First-principles data

rhombohedral Ca₃TaO₆ [No. 148], v_O⁰ defect (site 1 of 2), supercell size: 40 atoms, reference: pure elements by PBEsol → energy of formation -0.37 eV
tetragonal LuPb₂ [No. 139], (100) face, 9.6 Å thick film by r²SCAN → nearest-neighbor distance averaged over all atoms 3.216 Å, z_max − z_min of the slab's atomic positions 7.624 Å, minimum interatomic distance 3.132 Å